First-principles data

At the r2SCAN level, LaNiPdP2 (P4/nmm) shows a zz component of the La electric-field-gradient tensor in its principal axis system of -1.92 ×10²¹ V/m², an EFG asymmetry parameter η at the La site of 0.00, an absolute value of the nuclear quadrupole coupling constant of lanthanum of 9.58 MHz, a position of the highest-frequency peak in the lanthanum NQR spectrum of 2.05 MHz, a zz component of the Ni electric-field-gradient tensor in its principal axis system of -0.46 ×10²¹ V/m² and an EFG asymmetry parameter η at the Ni site of 0.00.